According to DD-r²SCAN, La on Hf's site next to a vacancy of O in HfZrO4 in Pc (an ordered alloy, in its lowest form at each charge) (remark: not checked against measurements) has a transition level above valence band (0/-1) of 4.99 eV, a pressure coefficient of the transition level's height above the valence band (0/-1) of 8 meV/GPa and a pressure coefficient of the transition level's depth below the conduction band (0/-1) of 6 meV/GPa.
At the r2SCAN level, InP in P63mc (wurtzite phase, under pure shear stress on the (0001) plane in the [1-100] direction) shows a strain normal to the plane (at 1.4% shear strain) of 0.0 %, a strain normal to the plane (at 3.5% shear strain) of 0.0 %, a strain normal to the plane (at 7% shear strain) of 0.0 %, a strain normal to the plane (at 10.5% shear strain) of 0.0 %, a strain normal to the plane (at 14% shear strain) of 0.0 % and a strain normal to the plane (at 17.5% shear strain) of 0.0 %.
At the r²SCAN+rVV10 level, Ca/Nb co-substituted ZrO2 (monoclinic, P21/c) with cation fractions of 6.25% and 12.5%, respectively (cell and ions relaxed to zero stress, single Zr26Nb4Ca2O64 SQS cell) shows a mean static permittivity (at fixed strain) of 21.1, a lowest principal static permittivity (at fixed strain) of 16.9, a middle principal static permittivity (at fixed strain) of 22.2 and a highest principal static permittivity (at fixed strain) of 24.1.
At the HSE06 level, a Rh-on-In substitution in ordered In0.75Al0.25As in P-43m (ordered alloy) (remark: spin-orbit coupling matters here, and is left out; less sure for a partly filled d or f shell) shows a transition level above valence band (+1/0) of 0.31 eV, a transition level below conduction band (+1/0) of 0.73 eV, a transition level above valence band (0/-1) of 0.87 eV and a transition level below conduction band (0/-1) of 0.17 eV.
At the B2GP-PLYP-D3(BJ)//ωB97X-D3(BJ) level, gaseous Sb(OH)(OiPr)2 (name: hydroxodiisopropoxoantimony) (remark: not checked against measurements) shows a vertical ionization energy of 9.65 eV, an adiabatic ionization energy of 8.99 eV, an adiabatic electron affinity of 0.33 eV and an anion vertical detachment energy of 1.92 eV.
At the r²SCAN+rVV10 level, silicon-doped 2H-WSe2 (P63/mmc) at a doping level of 6.7×10²⁰ atoms/cm³ (2.08% Se-site substitution) (charge-neutral periodic doped supercell of the layered bulk, at the pristine r2SCAN+rVV10 lattice parameters) (remark: not checked against measurements) shows a mean linear lattice strain if the cell were freed of 0.027 %, a lattice strain along c if the cell were freed of -0.474 %, a lattice strain perpendicular to c if the cell were freed of 0.277 %, a linear lattice strain per dopant density of 0.40 Å³ and a calculated change in the band gap from the dopants' lattice strain alone of -0.025 eV.
According to RPBE//rev-vdW-DF2, the reaction C2H2* → CHC* + H* on Al/Rh-terminated RhAl(110) precovered with 15.8 Al per nm² (1.01 nm² cell) (remark: the surface itself rearranges) has an activation barrier from the adsorbed reactant of 1.60 eV, an energy of the transition state relative to the gas-phase reactant of 0.50 eV and an energy of the transition state less that on the clean surface, both relative to the gas of 0.68 eV.
According to optB88-vdW//rev-vdW-DF2, Cl transfer from adsorbed SiCl2CH3 to the Si/Ti-terminated C54-TiSi2(131) surface (unit cell with a < b < c) to give SiClCH3* and Cl* (remark: the same calculation in rev-vdW-DF2 missed its lab check) has an activation barrier from the adsorbed reactant of 0.04 eV.
According to LAK on r²SCAN geometries, the O atom (of those within 4 Å) whose 1s level changes most at an O vacancy holding one H (charge +1) in amorphous InGaZnO4 of low density (4.75 g/cm³) (remark: such values missed their lab check; a learned potential made the glass; some sites include a lasting rearrangement of the glass) has a size of the quadrupole coupling C_Q of ¹⁷O (mean over 24 sites) of 3.73 MHz, a size of the quadrupole coupling C_Q of ¹⁷O (lowest of 24 sites) of 1.55 MHz, a size of the quadrupole coupling C_Q of ¹⁷O (highest of 24 sites) of 5.55 MHz and a scatter (1σ) of the size of the quadrupole coupling C_Q of ¹⁷O (over 24 sites) of 1.32 MHz.
At the ωB97M-V//r²SCAN+rVV10 level, the reaction Ba(NMe2)* + F* → Ba vacancy + BaF(NMe2)(g) at a top Ba atom (originally bonded to 7 F) on BaF2(111) (1.48 nm² cell) (remark: not checked against measurements) shows a desorption energy of the etch product of 5.70 eV.
At the r²SCAN+rVV10 level, the reaction O-H* + WF6 → O-WF5* + HF (first ligand exchange) on α-cristobalite SiO2 (101) bearing 2.4 Me3SiO groups/nm² and 2.4 OH/nm² (computational cell spanning 1.63 nm^2) shows a length of the new W-O bond in the product of 1.84 Å.
At the transition-state theory on HSE06-D3(BJ)//r²SCAN+rVV10 with a ωB97M-V cluster correction level, the reaction Ge2H6(g) → Ge2H5* + H* (dissociative adsorption) at the two atoms of the upper terrace's last dimer (bare Si and bare Si) on otherwise hydrogen-covered silicon (001)-(2×1) surface with SB steps in the rebonded configuration (4.73 nm² simulation cell) (remark: r2SCAN+rVV10 missed its lab check on barriers) shows a log10 of the rate of crossing the barrier in s⁻¹ (from the gas at 1 Torr, per free site, 400 °C) of 2.5, a log10 of the rate of crossing the barrier in s⁻¹ (from the gas at 1 Torr, per free site, 600 °C) of 2.2, a log10 of the rate of crossing the barrier in s⁻¹ (from the gas at 1 Torr, per free site, 800 °C) of 2.1, a log10 of the rate of crossing the barrier in s⁻¹ (from the gas at 1 Torr, per free site, 1000 °C) of 2.1, a log10 of the rate constant of crossing the barrier in s⁻¹ (from the adsorbed state, 400 °C) of 10.4 and a log10 of the rate constant of crossing the barrier in s⁻¹ (from the adsorbed state, 600 °C) of 10.8.
According to PBEsol with a finer k-mesh on r²SCAN+rVV10 geometries, a metal-ferroelectric-metal stack of (111)-oriented Pca2_1 Hf0.5Zr0.5O2 and Ir(111) electrodes at zero bias (6 cation planes thick, ordered alloy, fcc Ir strained to fit the film, abrupt single-domain model, polarization counted from cubic fluorite, with 1/2 O added for each outermost cation at its top interface, polarized toward the top interface) (remark: the same calculation in HSE06 missed its lab check) has an electron barrier (interface that the polarization points away from) of 1.89 eV, an electron barrier (interface that the polarization points toward) of 2.28 eV, a hole barrier (interface that the polarization points away from) of 2.15 eV and a hole barrier (interface that the polarization points toward) of 1.76 eV.
At the rev-vdW-DF2 level, the band of the umbrella of CH3 bonded to three Mo (one mode per cell) at the reacting site after the step Pt(MeCp)Me3 → Pt(MeCp)Me2* + Me* on clean Mo(110) (slab model with a cell area of 1.1 nm²) (remark: such values missed their lab check in r2SCAN+rVV10; other bonds also changed, which the equation doesn't show; the product may have lower forms) shows a harmonic wavenumber of 1258 cm-1.
According to ωB97M-V/C-PCM//B3LYP-D4, the transformation of SiHF2(SiH3) plus NH2OH into SiHF2(ONH2) plus SiH4 under aqueous conditions (1 molar in pure water, molecules treated as undissociated, explicit solvent omitted) (remark: checked against only a few measurements) has a Gibbs energy of reaction at 25 °C of -118.8 kJ/mol.
According to r2SCAN, an O atom (bonded to 1 Ga and 2 Zn; 2.77 Å from the defect) at an O vacancy (charge +2; the missing O was bonded to 1 Ga and 2 Zn; nearest metals Zn at 2.3 Å, Zn at 2.4 Å, Ga at 2.5 Å, Zn at 2.9 Å and Ga at 3.0 Å) in amorphous In-Ga-Zn-O (In:Ga:Zn = 1:3:6) (remark: such values missed their lab check; a learned potential made the glass) has a quadrupole coupling C_Q of ¹⁷O of 5.10 MHz and a field-gradient asymmetry η of 0.50.
According to r2SCAN, Hf0.5Zr0.5O2:Ba (Pca2₁, 3.12% cation-site substitution, 1.56% of O sites vacant for charge balance) ((111) layer under equibiaxial strain of +3%, one Zr16Hf15BaO63 special quasi-random cell, domain-wall-free switching with interchange of spacer and polar sublayers) (remark: the same calculation in r2SCAN+rVV10 missed its lab check; real films switch at far lower fields) has an intrinsic coercive field from the path's steepest slope (forward) of 6.5 MV/cm and an intrinsic coercive field from the path's steepest slope (backward) of 6.9 MV/cm.
According to r²SCAN on HSE06 geometries, a pair made of a Cl-on-C substitution and a Ti-on-Si substitution in 4H-SiC in P63mc (4H polytype, charge +1, spin 1, on the quasi-cubic site of C and the quasi-cubic site of Si, about Cs symmetry, nucleus: Si with 3 C at 1.83 to 1.84 Å and 2 Si at 2.61 to 2.62 Å, 4.14 Å from the atom with the most spin) (remark: the ground state is unsure; the isotropic part lacks core polarization) has an isotropic ²⁹Si hyperfine coupling a of -79.1 MHz and an axial ²⁹Si hyperfine coupling b (A∥ = a + 2b) of -26.1 MHz.
According to optB86b-vdW on r²SCAN geometries, solute Zn atoms in Ti2N in P42/mnm (Δμi ≤ 0 and vacancy E_f ≥ 0 as the only bounds on the rich limits, no limits from other compounds) (remark: the same calculation in r2SCAN missed its lab check) has an equilibrium activation energy of diffusion by Ti vacancies, from its most stable site (Ti-rich) of 5.80 eV and an equilibrium activation energy of diffusion by Ti vacancies, from its most stable site (N-rich) of 3.60 eV.
At the HISS level, O interstitial near the amorphous HfO2/amorphous InGaZnO4 interface (1.1 Å into amorphous InGaZnO4 from interface 1, bonded to 1 Hf + 1 O + 1 Zn at charge +2 and to 2 In + 1 Zn at charge -2) (remark: one site in one model; includes a wider rearrangement of the stack; the defect moves or rebonds away from this site; not converged with the cell's size; the same calculation in HSE06 missed its lab check) shows an effective correlation energy U (charge +1) of -0.29 eV, an effective correlation energy U (charge 0) of -0.35 eV and an effective correlation energy U (charge -1) of 1.08 eV.
At the HSE06 band edges on the r²SCAN+rVV10 line-up level, a short-circuited IrAl/KNbO3/IrAl (001) heterostructure with Ir-terminated IrAl and with KNbO3 in the tetragonal P4mm phase (16 cation planes thick, ending in NbO2 below and KO above, CsCl-type IrAl strained to fit the film, abrupt single-domain model, polarized toward the top interface, reached by spontaneous reversal from the opposite polarity) (remark: this method missed its lab check; the electrode is strained by up to 6.1%; sensitive to the k-mesh; carriers spilled into the film in r2SCAN+rVV10, so barriers and fields reflect a pinned band edge, not the interface) shows an electron barrier (interface that the polarization points away from) of 0.35 eV, an electron barrier (interface that the polarization points toward) of -0.07 eV, a hole barrier (interface that the polarization points away from) of 2.56 eV and a hole barrier (interface that the polarization points toward) of 2.98 eV.
According to PBEsol ΔSCF on r²SCAN+rVV10 geometries, a surface O atom (bonded to H and Ga, and to Ga of the adsorbate; donating an H bond to O; 0.5 Å below the adsorbate-free surface's top heavy atom; one of 2 alike) beside the adsorbed product of the step O-H* + O-GaMe2* → (O)2GaMe* + CH4 (earlier: GaMe3 binds at O-H and loses Me as CH4) on hydroxylated β-Ga2O3(010) surface with 5.8 terminal and 5.8 bridging OH groups per nm² (adsorbed at an areal density of 0.73/nm²) (remark: its lab check passed, but had no case like this; the product may have lower forms) has a core-level O 1s binding energy (from the vacuum level of the adsorbate-free surface, calibrated to one measured line) of 536.37 eV and a core-level O 1s binding-energy shift (relative to the substrate's own line) of 0.60 eV.
According to HSE06, a pair made of a Ti-on-Hf substitution and a Li interstitial defect in monoclinic HfO2 (charge -1, spin 1, about C1 symmetry, nucleus: O with 2 Hf at 2.00 to 2.08 Å, 1 Li at 2.07 Å and 1 Ti at 2.19 Å, 2.19 Å from the atom with the most spin) has an isotropic ¹⁷O hyperfine coupling a of 2.36 MHz, an axial ¹⁷O hyperfine coupling b (A∥ = a + 2b) of -0.73 MHz, a quadrupole coupling eQVzz/h of ¹⁷O of -0.70 MHz, a field-gradient asymmetry η of 0.79, a net spin on the atom (in its Voronoi cell) of 0.032 electrons and a net s spin on the atom (in its PAW sphere) of -0.001 electrons.
At the HSE06 (relaxed in HSE06) level, interstitial H in amorphous In-Ga-Sn oxide (In:Ga:Sn = 4:1:1) (155-atom sample no. 2, Fermi level at the conduction band minimum, against ½H2) (remark: a learned potential made the glass; the activation energy is too high, to judge by measurements on In-Ga-Zn oxides) shows a lowest formation energy plus long-range migration barrier (charge +1) of -0.16 eV.
At the ωB97X-D3(BJ) level, the reaction of Zr(NH2)2Cl2 with NH3 to form Zr(NH2)3Cl and HCl in the gas phase shows a Zr-N distance (new bond in the first product) of 2.03 Å, a Zr-N Mayer bond order (new bond in the first product) of 1.04, a Hirshfeld charge on the Zr in the first product of 0.74 e, a H-Cl distance (new bond in the second product) of 1.28 Å and a H-Cl Mayer bond order (new bond in the second product) of 0.99.
According to r2SCAN, a pair made of a La-on-Al substitution and an O monovacancy in α-Al2O3 in R-3c (defect charge of +2) has a Bader charge of O (one atom 1.7 Å from the defect's centre) of -1.60 e, a Bader charge of O (one atom 1.9 Å from the defect's centre) of -1.67 e, a Bader charge of Al (one atom 2.0 Å from the defect's centre) of 2.49 e, a Bader charge of O (one atom 2.2 Å from the defect's centre) of -1.63 e, a Bader charge of O (one atom 2.5 Å from the defect's centre) of -1.64 e and a Bader charge of O (one atom 2.6 Å from the defect's centre) of -1.60 e.
According to r²SCAN-D4//ωB97X-D3(BJ), the gas-phase abstraction CoH(PF3)4 + OH → Co(PF3)4 + H2O (remark: the same calculation in ωB97M-V missed its lab check on transition metals' reaction enthalpies) has a reaction enthalpy at 298 K of -180.5 kJ/mol.
At the r2SCAN level, an O atom (bonded to 3 Ga; 2.66 Å from the defect) at an O vacancy (charge +2; the missing O was bonded to 1 In and 2 Ga; nearest metals In at 2.4 Å, Ga at 2.9 Å, In at 3.3 Å, Ga at 3.4 Å and Ga at 3.5 Å) in a-In-Ga-O (cation ratio In:Ga = 1:1) (remark: not checked against measurements; a learned potential made the glass; includes a lasting rearrangement of the glass; without the cell's charged background, about 0.2 eV higher per unit of positive charge; with the core hole its sign may differ) shows an initial-state O 1s binding-energy shift (relative to its element's mean in the defect-free film) of 0.92 eV and an initial-state O 1s binding-energy shift (relative to the same atom without the defect) of -0.06 eV.
According to r²SCAN+rVV10, Hf0.5Zr0.5O2:Sr (Pca2₁, 3.12% cation-site substitution, 1.56% of O sites vacant for charge balance) ((111) film, -2% biaxial strain, Zr16Hf15SrO63 SQS cell, homogeneous polarization switching via the tetragonal phase) (remark: not checked against measurements; the tetragonal structure is distorted) has a switching barrier of 56.5 meV per formula unit, an energy of the reversed state relative to the start, with the dopants left in place of 42.3 meV per formula unit, a spontaneous polarization (half the charge switched along c) of 52.2 μC/cm² and a spontaneous polarization (normal to the film) of 31.1 μC/cm².
According to r²SCAN ΔSCF, an O atom (of a hydroxyl; neighbours Ga at 1.98 Å (which has 4 O), In at 2.24 Å (5 O), In at 2.31 Å (6 O); H at 1.031 Å; 1.03 Å from the defect) at interstitial H (charge +1; as a hydroxyl; nearest metals In at 2.6 Å, In at 2.7 Å, Ga at 2.7 Å, In at 2.8 Å and In at 3.0 Å) in amorphous In-Ga-Zn-O (In:Ga:Zn = 2:1:2) (remark: a learned potential made the glass; without the cell's charged background, about 0.2 eV higher per unit of positive charge) has a core-level O 1s binding-energy shift (relative to its element's mean in the defect-free film) of 1.25 eV.
According to DD-r²SCAN, a Fe-on-Ge substitution in rutile GeO2 in P42/mnm (charge-state-specific ground-state geometry) (remark: not checked against measurements) has a relaxation volume (charge -1, Fermi level at the valence band top) of 4.9 Å³ and a relaxation volume (charge -1, Fermi level at the conduction band bottom) of -3.4 Å³.
According to ωB97X-V, the product complex for the gas-phase ligand-exchange reaction WOF4 + Ga(CH3)3 → WO(CH3)F3 + Ga(CH3)2F (multiplicity = 1) has a F-Ga distance (additional bond between the two reactants) of 2.07 Å, a F-Ga Mayer bond order (additional bond between the two reactants) of 0.31 and a total Hirshfeld charge on the first reactant's atoms of -0.20 e.